DFT results

We ran revTPSS on rhombohedral Sn2GeSi in R3m, rhombohedral (remark: doubtful: it includes the strain energy of another functional's geometry) and found that its formation enthalpy is 0.08 eV atom⁻¹.
We ran DFT-LDA on monoclinic NbW4 in C2/m, monoclinic and found that its formation enthalpy is -0.06 eV atom⁻¹.
We ran SevenNet-0 (machine-learned potential) on trigonal B8N5P3 in P3m1, trigonal (remark: doubtful: it includes the strain energy of another functional's geometry) and found that its formation enthalpy is -0.49 eV atom⁻¹.
When Sn2GeSiO8 in C2 is calculated with SevenNet-0 (machine-learned potential), the formation enthalpy is -1.81 eV atom⁻¹.
We ran DFT (PBEsol) on W7Nb in P-4m2 and found that its formation enthalpy is 0.08 eV atom⁻¹.
Experiment gives CuSe (α, P63/mmc) a formation enthalpy of -39.5 kJ/mol (298.15 K, direct synthesis calorimetry). When hexagonal CuSe in P6_3mc, hexagonal is calculated with DFT (PBE), the formation enthalpy is -0.11 eV atom⁻¹.
When MgTiO3 (R-3) is measured, the formation enthalpy is -1573.6 kJ/mol. We ran DFT (PBEsol) on rhombohedral MgTiO3 in R3m, rhombohedral and found that its formation enthalpy is -2.76 eV atom⁻¹.
When monoclinic Sc2Sb2SeTe5 in Cm, monoclinic is calculated with PET-OMAD-S (machine-learned potential), the formation enthalpy is -0.69 eV atom⁻¹.
When orthorhombic MgMnSeTe in Pmm2, orthorhombic is calculated with MS2, the formation enthalpy is -0.79 eV atom⁻¹.
We ran DFT (PBE) on tetragonal La2NiCuSb4 in P-4m2, tetragonal (remark: doubtful: it includes the strain energy of another functional's geometry) and found that its formation enthalpy is -0.72 eV atom⁻¹.
We ran SevenNet-0+D3(BJ) (machine-learned potential) on orthorhombic Cs3Rb3O2Br2 in Fmmm, orthorhombic and found that its formation enthalpy is -1.44 eV atom⁻¹.
When Cd7HgS8 in Cm is calculated with DFT (PBEsol), the formation enthalpy is -0.56 eV atom⁻¹.